GaAl3P4 (P-43m), Cr on Ga's site, an ordered alloy; r2SCAN; local moment on the Cr atom (charge -1, in its PAW sphere) 3.18 μB; local moment on the Cr atom (charge -2, in its PAW sphere) 3.48 μB
disilicon dinitride oxide (Si2N2O), Si PKA, sinoite structure, c < b < a, PKA bonded to 3 N and 1 O, 200-atom cell, 0 K, launched about 3° off one of its bond axes, towards that neighbour, 3° from the nearest bond direction, 97° from c, impact parameter 0.1 Å to the O atom 1.6 Å ahead, single trajectory at E_PKA = 32.6 eV; r2SCAN molecular dynamics; potential energy over the perfect crystal's (at 3.76 fs) 11.80 eV; potential energy over the perfect crystal's (at 5.34 fs) 14.73 eV; potential energy over the perfect crystal's (at 7.78 fs) 11.74 eV; potential energy over the perfect crystal's (at 10.8 fs) 12.57 eV; potential energy over the perfect crystal's (at 16.1 fs) 12.54 eV; potential energy over the perfect crystal's (at 24.28 fs) 15.41 eV
clean monoclinic HfO2(-111) slab, surface Hf atom (bonded to 6 O, and to N of the adsorbate; 1.3 Å below the adsorbate-free surface's top heavy atom; one of 3 alike) beside the adsorbed product of the step ZrCp(NMe2)3 → Zr(C5H5)(NMe2)2* + NMe2*, areal coverage of 0.76 per square nanometer; r2SCAN+rVV10 (remark: the product may have lower forms); shortest bond length Hf-O 2.09 Å; longest bond length Hf-O 2.24 Å; bond length Hf-N (to the adsorbate) 2.34 Å
tantalum nitride (TaN) (P-62m), Al hopping between interstitial positions; RPBE on r2SCAN geometries (remark: not checked against measurements; a lower path may be missing); migration barrier (along [001]) 1.85 eV; migration barrier (in all three dimensions) 2.06 eV
O_i in a-InGaZnO4, at a site where it rests at charge 0 as a peroxide ion, with O bonded to Ga at 2.00 Å, Zn at 2.28 Å, and O bonded to Ga at 1.93 Å, Zn at 2.14 Å, In at 2.43 Å; HISS (remark: a learned potential made the glass; not checked against measurements, and a related check on crystals missed; one site in one model); transition level below conduction band (0/-2) 1.34 eV
hydroxylated rutile SnO2(110) with 4.7 terminal and 4.7 bridging OH per nm², S atom (in SH; bonded to H, and to Sn of the surface; accepting 2 H bonds from O, donating an H bond to O) of the adsorbed product of the step OH* + H2S → SH* + H2O, areal coverage of 0.78 per square nanometer; HSE06 ΔSCF on r2SCAN+rVV10 geometries (remark: its lab check passed, but had no case like this; the product may have lower forms); core-level S 2p3/2 binding energy (from the vacuum level of the adsorbate-free surface, calibrated to one measured line) 167.43 eV
the reaction Al(CH3CH(CH2)CH3)3* → Al(CH3CH(CH2)CH3)2* + CH3CH(CH2)CH3* on Al/Sc-terminated Al3Sc(111) precovered with 2.0 (MeCp) per nm², 2.03 nm² cell; rev-vdW-DF2 (remark: this method missed its lab check on clean surfaces' barriers; the surface itself rearranges); activation barrier from the adsorbed reactant 0.40 eV
all-amorphous Al2O3-on-InGaZnO4 stack, O atom (bonded to 3 Ga at 1.88 to 1.98 Å; 2.3 Å from the defect's centre; 4.1 Å into the amorphous InGaZnO4 from the interface) at N on O's site with added H (charge +5; spin moment 1 μB; 3.7 Å into the amorphous InGaZnO4 from the interface) in a stack; PBEsol ΔSCF on HSE06 geometries (remark: atoms' shifts narrowly missed their lab check; one small model of the interface; includes a wider rearrangement of the stack; an unsure alignment; atoms move off their sites); initial-state part of the O 1s shift (relative to the mean line inside the amorphous InGaZnO4 without the defect) 1.27 eV; final-state (screening) part of the O 1s shift (relative to the mean line inside the amorphous InGaZnO4 without the defect) 0.35 eV
interstitial silver near the interface between amorphous Al2O3 and the underlying amorphous InGa3Zn2O8, 1.5 Å into the amorphous InGa3Zn2O8 from interface 2, bonded to 4 O at charge +3, bonded to 3 O + 1 Zn at charge +1, Fermi level at the VBM of amorphous InGa3Zn2O8, against fcc Ag; r2SCAN (remark: one site in one model; includes a wider rearrangement of the stack; not checked against measurements); formation energy (charge +1) -0.58 eV
4H-SiC (P63mc) with Pb on 6.25% of the Si sites (3.0×10²¹ cm⁻³), periodic array of neutral dopants, site beside 4 C (hexagonal), at the undoped r2SCAN lattice, site symmetry 3m, no spin-orbit coupling; HSE06 on r2SCAN geometries (remark: not checked against measurements; another form is close in energy, and other methods may prefer it); band velocity relative to the undoped band's (corrected for the array's band folding, conduction band, at the level that one electron per dopant would reach) 0.95; spectral weight kept by the unfolded band (conduction band, at the level that one electron per dopant would reach) 89 %; share of the band on Pb (conduction band, at the level that one electron per dopant would reach) 3.5 %; share of the band on the replaced atom before doping (conduction band, at the level that one electron per dopant would reach) 4.5 %
bulk GaSb (F-43m) in which 1.56% of the antimony sites are occupied by carbon (impurity density 2.7×10²⁰ cm⁻³), without spin-orbit coupling, r2SCAN+rVV10 cell size and shape kept as before doping, periodically spaced neutral dopants; TASK on r2SCAN geometries (remark: not checked against measurements); Fermi level below the valence band edge (undoped host with as many holes in jellium) 0.175 eV
Ga7AlAs8 (F-43m), point defect Ba_{Ga}, ordered alloy, 24g Wyckoff site, 4-fold As coordination, average bond length 2.46 Å; DD-RSH-CAM (remark: spin-orbit coupling matters here, and is left out; this method missed its lab check); transition level above valence band (0/-1) 0.76 eV; transition level below conduction band (0/-1) 0.95 eV
aluminum phosphide (AlP) (F-43m), shear plane (111), shear direction [1-10], remaining stresses zero; RPBE (remark: the same calculation in r2SCAN missed its lab check); ideal shear strength (first peak of the true stress) 7.73 GPa
amorphous InGaZnO_x (In/Ga/Zn molar ratio 2/3/1), O atom (neighbours Ga at 1.94 Å (which has 5 O), Ga at 2.06 Å (5 O), In at 2.23 Å (5 O), In at 2.37 Å (6 O)), quenched, defect-free, sample ID 8, 1 eV broadening applied, energy calibrant: measured ZnO peak; r2SCAN with half a core hole (remark: such values missed their lab check; a learned potential made the glass); onset of the O K-edge absorption (where the cross-section reaches 0.25 Mb) 531.96 eV; centroid of the O K-edge absorption (over 528 to 548 eV) 538.73 eV; peak energy of the O K-edge absorption (1st of 3 peaks) 534.2 eV; peak energy of the O K-edge absorption (2nd of 3 peaks) 536.2 eV; peak energy of the O K-edge absorption (3rd of 3 peaks) 540.8 eV
amorphous-phase Ni5Al3, quenched melt, moments initialised ferromagnetically, phonons neglected; PBEsol + Kubo-Greenwood (remark: this method missed its lab check on glasses; a learned potential made the glass); residual resistivity of one spin channel alone (spin parallel to the starting moments) 170 μΩ cm; residual resistivity of one spin channel alone (spin antiparallel to the starting moments) 170 μΩ cm
near-interface V_O, amorphous Al2O3 on 1L WSe2, distance to interface 1 = 4.1 Å, in a-Al2O3, Al coordination number 4; r2SCAN+rVV10 (remark: one site in one model; one charge is only metastable; the glass itself may hold the carrier; the same calculation in HSE06 missed its lab check); transition level above valence band of monolayer WSe2 (+1/0) 1.51 eV